DFT results

Calculations on ordered SnSSe0.25Te0.75 (space group P3m1, No. 156) with r2SCAN+D3(BJ) yield a lattice constant a of 3.838 Å, a lattice constant c of 25.26 Å, a density of 5.489 g/cm³, a mean distance to the nearest neighbour of 2.709 Å, a shortest distance from Sn to its first shell of neighbours of 2.617 Å and a longest distance from Sn to its first shell of neighbours of 2.893 Å.

Calculations on SrMnSb2 (space group P4/nmm, No. 129) (+1.5% biaxial strain in (001), no Poisson relaxation) with PBEsol yield a magnetic moment of 0.00 μB per atom.

Calculations on KV2S2O (space group P4/mmm) with r2SCAN yield a density of 3.378 g/cm³, a mean distance to the nearest neighbour of 2.391 Å, a lattice constant a of 3.934 Å, a lattice constant c of 7.021 Å and a mean distance from the K site to its 22 nearest neighbours of 3.725 Å.

With r2SCAN, we obtain for ScB6As7 (space group R3) (on the lattice of AlB6As7) a mean distance to the nearest neighbour of 2.089 Å and a mean distance from the Sc site to its 4 nearest neighbours of 2.509 Å.

Calculations on ordered Hf0.5Zr0.5SiAs (space group P4mm, No. 99) (at the lattice parameters of HfZrGe2As2) with r2SCAN yield a density of states within about 0.2 eV of the Fermi level of 0.343 states/eV per atom.

With TPSS, we obtain for PbSi4 (space group Imm2, No. 44) a density of states within about 0.2 eV of the Fermi level of 0.067 states/eV per atom.

Calculations on ordered Sn0.5Si3.5C (space group Cm, No. 8) (under biaxial strain of -0.8% in the (001) plane) with MACE-MPA-0 (machine-learned potential) yield an energy relative to the unstrained cell of 0.920 meV/atom and a mean in-plane stress, positive in tension of -1.068 GPa.

With PBEsol, we obtain for Hg3AlSn4 (space group Cmmm, No. 65) a volume of 24.0 Å³ per atom.

Calculations on a 2D sheet of ScSbSe3 (biaxially strained in plane by -0.8%) with LAK yield a theoretical band gap of 1.63 eV.

With HSE06, we obtain for MgTi2N (space group C2/m, No. 12) a density of states within about 0.2 eV of the Fermi level of 0.417 states/eV per atom and a mean Fermi velocity of 3.870 10⁵ m/s.

Calculations on ordered NaCdGe0.5Sn0.5 (space group P-6m2, No. 187) with r2SCAN yield a density of 5.412 g/cm³, a mean distance to the nearest neighbour of 2.957 Å, a lattice constant a of 4.855 Å, a lattice constant c of 6.948 Å and a mean distance from the Cd site to its 3 nearest neighbours of 2.803 Å.

Calculations on Mn3Si (space group P63/mmc) (spins 120° order) with HSE06 (remark: doubtful: it includes the strain energy of another functional's geometry) yield an energy relative to the parallel start of -292.9 meV per Mn atom.

With r2SCAN, we obtain for GeZrO3 (space group Pm-3m, No. 221) a formation energy of -2.20 eV per atom.

Calculations on ordered CuIn0.25Ga0.25Al0.5S2 (space group Amm2, No. 38) with PBE0-1/3 yield a theoretical smallest direct gap of 3.363 eV.

Calculations on CrAu2Ni (space group I-4m2, No. 119) (-3.6% [110] uniaxial strain, lateral dimensions fixed) with r2SCAN yield a magnetic moment of 0.00 μB per atom.

Calculations on Y3Au2Ag3 (space group P-62m, No. 189) with SG4 yield a volume of 21.9 Å³ per atom.